{"compound": "CsH", "space_group": "P-6m2, No. 187", "method": "r2SCAN", "length of lattice vector a [angstrom]": 4.314, "unit cell dimension c [angstrom]": 3.935}